Calculated properties

When TiHfGe$_{2}$Si$_{2}$(110) in F222 (8.7 Å thick layer) is calculated with DFT-PBEsol, the work function φ is 4.1 eV.